Relaxed structures from a DFT study of S on Te's site at the Te core of the 30° Shockley partial in CdTe (F-43m)

They can include metastable forms and reference structures, such as a clean host or a free molecule. Learned potentials proposed many of the starting structures, and made any amorphous part.

The defect in the dipole's cell (Cd288STe287), relaxed in r2SCAN:
576
Lattice="24.8616 -22.7179 1.0841 23.4425 22.7179 -1.3517 0 0 18.5481" pbc="T T T"
Cd 33.182 11.876 -0.67
Te 30.523 10.886 -0.553
Cd 17.088 11.752 -0.553
Te 17.123 14.616 -0.551
Te 19.809 7.046 -0.489
Te 27.889 7.083 -0.456
Cd 30.543 8.061 -0.531
Te 22.478 10.838 -0.489
Cd 25.154 11.796 -0.49
Te 25.177 14.636 -0.465
Cd 19.816 15.55 -0.474
Cd 27.856 15.608 -0.509
Cd 27.955 4.252 -0.359
Cd 22.484 7.991 -0.449
Te 19.882 18.403 -0.392
Te 27.904 18.44 -0.422
Cd 22.581 19.368 -0.375
Te 30.876 -0.515 -0.131
Cd 17.346 0.362 -0.092
Cd 25.512 0.462 -0.138
Cd 33.485 0.513 -0.134
Te 20.355 -4.255 0.124
Cd 31.102 -3.356 0.107
Cd 23.013 -3.317 0.058
Te 36.622 -4.215 0.204
Te 17.766 -8.036 0.341
Cd 36.6 -7.103 0.323
Cd 15.015 -3.224 0.315
Cd 12.399 -7.023 0.592
Cd 39.331 -3.387 0.608
Te 9.738 -8.028 0.728
Te 12.359 -4.221 0.654
Cd 7.143 -3.29 0.846
Te 7.314 -0.459 0.925
Te 39.593 -0.507 0.909
Te 47.596 -0.504 0.852
Cd 44.951 0.465 0.915
Cd 4.667 0.485 1.053
Te 4.897 3.319 1.32
Cd 7.629 4.212 1.32
Cd 39.955 4.378 1.322
Te 7.667 7.073 1.435
Te 39.93 7.18 1.405
Cd 37.235 0.756 1.575
Te 13.126 3.185 1.639
Te 37.254 3.511 1.637
Cd 10.375 7.969 1.561
Cd 34.539 8.134 1.625
Te 34.534 10.943 1.639
Cd 13.071 11.778 1.642
Te 15.766 7.036 1.739
Cd 15.783 4.169 1.797
Te 31.903 7.114 1.784
Cd 18.445 7.972 1.822
Te 18.446 10.831 1.773
Te 26.504 10.858 1.828
Cd 21.127 11.772 1.827
Cd 29.173 11.827 1.771
Te 21.158 14.622 1.845
Te 29.18 14.655 1.805
Te 21.259 3.293 1.937
Cd 31.935 4.293 1.868
Te 23.857 7.07 1.875
Cd 26.524 8.022 1.86
Cd 23.843 15.579 1.856
Te 23.901 18.422 1.938
Cd 26.588 19.402 1.902
Cd 13.576 0.309 1.988
Te 29.311 3.288 1.966
Cd 23.924 4.23 1.97
Te 18.824 -0.487 2.215
Te 26.871 -0.497 2.19
Te 34.869 -0.507 2.197
Cd 21.469 0.461 2.158
Cd 29.519 0.462 2.172
Cd 24.41 -18.451 2.439
Te 24.381 -4.261 2.381
Te 32.497 -4.274 2.441
Cd 18.99 -3.307 2.44
Cd 27.05 -3.332 2.373
Te 21.721 -19.424 2.512
Te 24.476 -15.614 2.527
Cd 27.166 -14.666 2.5
Te 27.18 -11.822 2.523
Cd 29.87 -10.898 2.54
Te 21.784 -8.031 2.54
Te 29.854 -8.046 2.495
Cd 24.456 -7.095 2.483
Cd 35.186 -3.378 2.487
Cd 19.178 -14.617 2.621
Te 35.248 -11.878 2.624
Cd 21.825 -10.858 2.566
Cd 32.541 -7.138 2.551
Te 16.348 -4.274 2.597
Te 19.147 -11.8 2.664
Te 37.947 -8.062 2.656
Cd 16.412 -7.084 2.66
Cd 13.768 -10.828 2.838
Cd 40.644 -7.163 2.849
Te 13.739 -8.016 2.889
Te 40.7 -4.293 2.924
Cd 43.416 -3.372 3.013
Cd 11.114 -3.276 3.037
Cd 8.409 -7.082 3.059
Te 8.436 -4.266 3.151
Te 43.597 -0.521 3.222
Cd 40.987 0.513 3.233
Te 11.18 -0.474 3.325
Cd 8.571 0.53 3.272
Te 3.303 -0.474 3.369
Cd 0.65 0.472 3.437
Te 41.187 3.317 3.625
Te 8.957 3.337 3.673
Cd 38.59 8.128 3.735
Cd 11.723 4.177 3.885
Te 11.704 7.044 3.905
Te 35.905 7.213 3.934
Cd 35.857 4.418 3.969
Te 14.41 10.826 3.977
Cd 33.18 11.869 3.969
Cd 14.401 7.95 4.053
Cd 30.542 8.056 4.106
Te 22.48 10.846 4.15
Te 30.521 10.881 4.084
Cd 17.093 11.76 4.088
Cd 25.157 11.799 4.148
Te 17.126 14.623 4.088
Cd 27.851 15.609 4.13
Te 17.216 3.278 4.154
Te 33.288 3.317 4.194
Cd 19.882 4.219 4.249
Te 19.819 7.066 4.155
Te 27.887 7.08 4.18
Cd 22.495 8.002 4.192
Te 25.173 14.638 4.173
Cd 19.819 15.554 4.165
Te 19.883 18.407 4.246
Te 27.894 18.441 4.213
Te 25.301 3.29 4.299
Cd 27.953 4.249 4.276
Cd 22.581 19.371 4.264
Te 14.899 -0.503 4.484
Te 22.85 -0.485 4.488
Te 30.875 -0.514 4.506
Cd 25.503 0.46 4.491
Cd 33.485 0.513 4.504
Cd 17.524 0.464 4.566
Cd 28.427 -18.456 4.726
Te 28.423 -4.271 4.702
Cd 31.1 -3.354 4.744
Cd 23.014 -3.314 4.691
Te 25.725 -19.41 4.75
Cd 20.433 -18.437 4.838
Te 28.499 -15.61 4.813
Cd 31.203 -14.695 4.84
Cd 25.837 -10.879 4.841
Te 25.809 -8.039 4.805
Cd 28.488 -7.115 4.806
Te 20.357 -4.259 4.757
Te 36.622 -4.217 4.841
Te 20.473 -15.609 4.931
Cd 23.157 -14.653 4.85
Te 23.156 -11.819 4.882
Te 31.219 -11.837 4.859
Cd 33.917 -10.929 4.944
Te 33.918 -8.057 4.878
Cd 20.427 -7.084 4.858
Cd 15.022 -3.282 4.929
Cd 17.801 -10.853 4.988
Te 17.762 -8.037 4.973
Cd 36.6 -7.105 4.959
Te 15.118 -11.779 5.143
Cd 12.419 -7.087 5.243
Cd 39.332 -3.388 5.244
Te 12.393 -4.282 5.343
Te 9.738 -8.036 5.368
Cd 7.135 -3.294 5.479
Te 39.595 -0.507 5.546
Te 47.601 -0.501 5.482
Cd 44.954 0.465 5.548
Te 7.248 -0.46 5.592
Cd 4.612 0.495 5.717
Cd 12.492 0.299 5.823
Te 4.887 3.327 5.963
Cd 7.614 4.244 6
Cd 39.956 4.381 5.959
Te 39.928 7.183 6.041
Te 7.664 7.098 6.09
Cd 37.237 0.757 6.212
Te 13.038 3.162 6.199
Cd 10.386 7.953 6.246
Te 37.254 3.512 6.274
Cd 34.538 8.129 6.263
Te 34.535 10.937 6.277
Cd 13.067 11.786 6.283
Cd 15.746 4.069 6.448
Te 15.741 6.968 6.379
Te 31.901 7.111 6.422
Te 18.435 10.81 6.412
Cd 29.174 11.826 6.408
Te 29.178 14.654 6.441
Cd 31.933 4.291 6.505
Te 23.864 7.074 6.514
Cd 18.41 7.945 6.463
Cd 26.531 8.024 6.498
Te 26.505 10.859 6.465
Cd 21.116 11.76 6.467
Te 21.152 14.613 6.484
Cd 23.835 15.574 6.496
Cd 26.584 19.394 6.543
Te 21.275 3.295 6.582
Te 29.309 3.287 6.603
Cd 23.936 4.235 6.61
Te 23.896 18.417 6.577
Te 26.864 -0.497 6.822
Te 34.871 -0.507 6.834
Cd 21.512 0.464 6.805
Cd 29.512 0.46 6.808
Te 18.874 -0.482 6.884
Te 24.377 -4.259 7.017
Cd 27.047 -3.331 7.01
Te 21.72 -19.424 7.147
Cd 24.409 -18.45 7.073
Cd 27.167 -14.666 7.133
Te 29.855 -8.046 7.13
Cd 24.452 -7.094 7.119
Te 32.497 -4.272 7.077
Cd 35.187 -3.378 7.124
Cd 18.988 -3.309 7.066
Te 24.477 -15.613 7.161
Te 27.181 -11.822 7.158
Cd 21.824 -10.857 7.204
Cd 29.87 -10.898 7.172
Te 21.779 -8.029 7.177
Cd 32.541 -7.136 7.184
Te 16.352 -4.273 7.247
Cd 19.177 -14.616 7.258
Te 35.25 -11.887 7.275
Te 19.145 -11.799 7.3
Te 37.946 -8.056 7.295
Cd 16.418 -7.077 7.296
Cd 13.774 -10.848 7.481
Te 13.755 -8.039 7.547
Cd 40.645 -7.16 7.488
Te 40.7 -4.29 7.562
Cd 8.408 -7.084 7.696
Cd 43.417 -3.368 7.651
Cd 11.082 -3.222 7.662
Te 8.426 -4.27 7.785
Te 43.603 -0.518 7.859
Cd 8.649 0.424 7.904
Cd 40.991 0.513 7.87
Te 3.275 -0.481 8.028
Cd 0.627 0.475 8.083
Te 11.237 -0.492 8.155
Te 8.935 3.276 8.315
Te 41.188 3.317 8.26
Cd 38.591 8.123 8.376
Cd 11.708 4.023 8.541
Cd 35.857 4.417 8.606
Te 11.714 6.941 8.557
Te 35.904 7.212 8.572
Te 14.403 10.812 8.608
Cd 33.181 11.866 8.606
Cd 14.382 7.935 8.676
Cd 30.543 8.056 8.744
Te 30.521 10.88 8.721
Cd 17.087 11.752 8.723
Te 17.123 14.617 8.724
Te 17.201 3.227 8.796
Te 33.287 3.317 8.831
Te 19.814 7.053 8.786
Te 27.888 7.081 8.819
Cd 22.488 7.995 8.826
Te 22.478 10.841 8.786
Cd 25.155 11.796 8.785
Te 25.173 14.636 8.81
Cd 19.816 15.551 8.802
Cd 27.851 15.607 8.767
Te 25.305 3.291 8.94
Cd 19.853 4.201 8.876
Cd 27.956 4.25 8.916
Te 19.881 18.404 8.884
Te 27.897 18.439 8.851
Cd 22.578 19.37 8.903
Te 14.853 -0.552 8.988
Te 22.863 -0.484 9.143
Te 30.873 -0.515 9.141
Cd 25.514 0.461 9.135
Cd 33.483 0.512 9.139
Cd 17.441 0.372 9.217
Te 28.422 -4.273 9.338
Cd 23.013 -3.316 9.33
Te 25.714 -19.409 9.389
Cd 28.413 -18.451 9.365
Te 25.809 -8.04 9.44
Cd 28.489 -7.119 9.443
Te 20.354 -4.254 9.395
Cd 31.1 -3.356 9.38
Cd 20.435 -18.437 9.475
Te 28.491 -15.606 9.453
Cd 23.16 -14.654 9.486
Cd 31.189 -14.675 9.487
Te 23.157 -11.82 9.517
Te 31.215 -11.822 9.5
Cd 25.839 -10.88 9.478
Te 33.916 -8.047 9.515
Cd 20.427 -7.078 9.499
Te 36.622 -4.214 9.479
Te 20.475 -15.609 9.567
Cd 17.802 -10.852 9.626
Cd 33.914 -10.915 9.579
Te 17.763 -8.036 9.614
Cd 36.601 -7.102 9.599
Cd 15.042 -3.249 9.61
Te 15.121 -11.784 9.791
Cd 12.417 -7.08 9.885
Cd 39.333 -3.387 9.882
Te 9.739 -8.04 10.003
Te 12.399 -4.285 9.959
Cd 7.137 -3.29 10.12
Te 47.6 -0.502 10.134
Te 7.239 -0.459 10.238
Te 39.595 -0.506 10.181
Cd 44.953 0.465 10.192
Cd 4.605 0.493 10.361
Te 4.876 3.327 10.599
Cd 7.599 4.246 10.616
Cd 39.956 4.377 10.596
Te 7.66 7.098 10.721
Te 39.93 7.179 10.68
Cd 37.235 0.755 10.848
Cd 10.382 7.958 10.843
Te 13.121 3.164 10.907
Te 37.254 3.51 10.911
Cd 34.539 8.131 10.901
Te 34.534 10.939 10.917
Cd 13.07 11.776 10.919
Te 15.763 7.028 11.012
Te 18.444 10.828 11.048
Cd 29.174 11.827 11.044
Cd 15.775 4.16 11.064
Cd 31.936 4.292 11.143
Te 31.902 7.112 11.06
Cd 18.44 7.969 11.096
Cd 26.526 8.024 11.135
Te 26.505 10.859 11.102
Cd 21.125 11.77 11.102
Te 21.156 14.621 11.12
Te 29.183 14.655 11.077
Cd 23.841 15.578 11.133
Te 21.263 3.295 11.214
Te 29.311 3.287 11.241
Cd 23.927 4.233 11.245
Te 23.859 7.073 11.151
Te 23.9 18.42 11.214
Cd 26.587 19.399 11.179
Cd 13.598 0.293 11.305
Cd 21.504 0.467 11.45
Cd 29.518 0.462 11.446
Te 18.867 -0.492 11.531
Te 26.871 -0.497 11.465
Te 34.869 -0.507 11.47
Cd 27.05 -3.332 11.646
Cd 24.409 -18.45 11.717
Te 24.381 -4.261 11.654
Te 32.496 -4.273 11.714
Cd 19.007 -3.314 11.723
Te 21.72 -19.423 11.786
Te 24.476 -15.613 11.801
Cd 27.167 -14.666 11.777
Te 27.18 -11.822 11.798
Cd 21.825 -10.859 11.839
Cd 29.87 -10.899 11.82
Te 21.783 -8.031 11.813
Te 29.853 -8.047 11.77
Cd 24.455 -7.095 11.756
Cd 32.54 -7.137 11.825
Cd 35.185 -3.378 11.761
Cd 19.178 -14.618 11.894
Te 35.249 -11.885 11.902
Te 19.146 -11.8 11.937
Te 37.946 -8.063 11.931
Cd 16.419 -7.098 11.943
Te 16.37 -4.289 11.893
Cd 13.771 -10.842 12.124
Cd 40.643 -7.164 12.125
Te 13.749 -8.033 12.194
Te 40.699 -4.294 12.199
Cd 8.412 -7.082 12.328
Cd 43.415 -3.372 12.289
Cd 11.127 -3.284 12.306
Te 8.443 -4.266 12.418
Te 43.597 -0.521 12.498
Cd 8.582 0.51 12.543
Cd 40.987 0.512 12.508
Te 11.192 -0.487 12.646
Te 3.293 -0.479 12.686
Cd 0.643 0.473 12.73
Te 8.953 3.323 12.936
Te 41.187 3.316 12.899
Cd 38.592 8.123 13.013
Cd 11.724 4.134 13.168
Cd 35.858 4.417 13.243
Te 11.707 7.011 13.183
Te 35.905 7.212 13.209
Cd 33.182 11.876 13.244
Cd 14.396 7.939 13.327
Te 14.407 10.816 13.251
Te 17.206 3.269 13.425
Te 19.815 7.062 13.428
Cd 30.543 8.06 13.381
Te 22.48 10.845 13.424
Te 30.523 10.885 13.359
Cd 17.09 11.754 13.364
Cd 25.157 11.799 13.423
Te 17.124 14.618 13.363
Te 25.177 14.638 13.447
Cd 19.817 15.551 13.441
Cd 27.856 15.608 13.403
Te 33.288 3.317 13.469
Cd 19.872 4.214 13.521
Te 27.889 7.083 13.455
Cd 22.491 8 13.466
Te 19.882 18.403 13.522
Te 27.904 18.44 13.484
Cd 22.581 19.368 13.541
Te 25.303 3.292 13.575
Cd 27.955 4.252 13.552
Te 14.885 -0.503 13.817
Te 22.864 -0.485 13.781
Te 30.876 -0.513 13.78
Cd 25.514 0.463 13.773
Cd 33.486 0.513 13.778
Cd 17.515 0.456 13.853
Te 25.722 -19.409 14.029
Cd 28.423 -18.453 14.012
Te 20.368 -4.264 14.041
Te 28.423 -4.27 13.976
Cd 31.1 -3.353 14.017
Cd 23.023 -3.315 13.97
Cd 20.433 -18.437 14.113
Te 28.497 -15.609 14.094
Cd 23.157 -14.653 14.124
Cd 31.203 -14.697 14.138
Te 31.218 -11.839 14.141
Cd 25.837 -10.879 14.116
Te 25.809 -8.039 14.078
Cd 20.433 -7.088 14.136
Cd 28.488 -7.115 14.08
Te 36.621 -4.218 14.114
Te 20.473 -15.609 14.204
Te 23.155 -11.819 14.155
Cd 33.917 -10.931 14.217
Te 33.916 -8.059 14.152
Cd 36.598 -7.106 14.233
Cd 15.025 -3.286 14.206
Cd 17.804 -10.858 14.266
Te 17.77 -8.042 14.258
Te 15.122 -11.785 14.429
Cd 12.417 -7.064 14.532
Cd 39.331 -3.389 14.518
Te 9.741 -8.028 14.642
Te 12.389 -4.259 14.637
Cd 7.143 -3.287 14.745
Te 39.593 -0.508 14.819
Te 47.595 -0.504 14.769
Cd 44.949 0.465 14.827
Te 7.304 -0.461 14.898
Cd 4.662 0.487 15.011
Cd 12.458 0.215 15.21
Te 4.902 3.322 15.239
Cd 39.956 4.378 15.234
Cd 7.643 4.202 15.291
Te 39.931 7.179 15.318
Te 7.671 7.065 15.373
Cd 37.236 0.756 15.486
Te 13.019 3.094 15.491
Te 37.254 3.511 15.549
Cd 10.385 7.946 15.511
Cd 34.539 8.133 15.536
Te 34.535 10.942 15.552
Cd 13.065 11.781 15.555
Cd 15.722 4.039 15.719
Te 15.732 6.944 15.651
Te 31.902 7.114 15.696
Cd 18.4 7.932 15.736
Te 18.432 10.799 15.686
Te 26.51 10.864 15.739
Cd 21.112 11.755 15.741
Cd 29.179 11.838 15.682
Te 29.193 14.667 15.714
Cd 31.935 4.294 15.779
Te 23.864 7.074 15.788
Cd 26.531 8.028 15.772
Te 21.152 14.608 15.757
Cd 23.836 15.571 15.769
Cd 26.592 19.389 15.814
Te 21.27 3.294 15.854
Te 29.311 3.288 15.877
Cd 23.933 4.235 15.883
Te 23.902 18.414 15.85
Te 26.871 -0.496 16.103
Te 34.87 -0.508 16.108
Cd 21.502 0.464 16.088
Cd 29.518 0.463 16.084
Te 18.863 -0.484 16.172
Te 24.383 -4.261 16.296
Te 32.496 -4.272 16.35
Cd 18.99 -3.311 16.344
Cd 27.051 -3.331 16.286
Te 21.719 -19.424 16.423
Cd 24.407 -18.45 16.352
Te 24.474 -15.613 16.437
Cd 27.163 -14.665 16.412
Te 27.179 -11.822 16.434
Te 29.853 -8.045 16.404
Cd 24.456 -7.095 16.395
Cd 35.186 -3.379 16.397
Cd 19.179 -14.619 16.533
Te 35.249 -11.894 16.547
Cd 21.826 -10.859 16.479
Cd 29.868 -10.897 16.45
Te 21.784 -8.032 16.455
Cd 32.54 -7.136 16.456
Te 16.353 -4.271 16.527
Te 19.149 -11.802 16.577
Te 37.945 -8.06 16.568
Cd 16.421 -7.075 16.575
Cd 13.772 -10.837 16.758
Te 13.754 -8.028 16.829
Cd 40.642 -7.162 16.761
Te 40.698 -4.293 16.836
Cd 43.415 -3.371 16.925
Cd 11.072 -3.083 16.917
Cd 8.422 -7.055 16.969
Te 8.447 -4.238 17.055
Te 43.597 -0.521 17.135
Cd 40.986 0.511 17.144
S 11.166 -0.601 17.18
Cd 8.859 0.335 17.175
Te 3.287 -0.487 17.3
Cd 0.639 0.475 17.358
Te 41.187 3.315 17.536
Te 8.99 3.205 17.588
Cd 38.591 8.125 17.649
Cd 11.73 4.046 17.818
Te 11.718 6.951 17.828
Te 35.905 7.214 17.845
Cd 35.857 4.419 17.88
Cd 14.389 7.935 17.946
Te 14.405 10.812 17.881
Te 17.188 3.224 18.069
Te 33.288 3.318 18.104
Cd 19.844 4.193 18.149
Te 14.742 -0.54 18.183
Te 25.304 3.292 18.213
Te 22.862 -0.486 18.418
Cd 28.425 -18.457 18.639
Te 28.425 -4.272 18.614
Te 25.723 -19.409 18.663
Te 28.493 -15.611 18.727
Te 25.811 -8.04 18.716
Cd 28.49 -7.117 18.718
Cd 20.434 -18.438 18.751
Te 20.474 -15.611 18.843
Cd 23.158 -14.654 18.762
Cd 31.193 -14.685 18.758
Te 23.157 -11.821 18.794
Te 31.216 -11.83 18.772
Cd 25.838 -10.88 18.753
Cd 33.912 -10.915 18.847
Te 33.915 -8.047 18.787
Cd 20.43 -7.079 18.774
Cd 17.803 -10.852 18.901
Te 15.123 -11.782 19.062
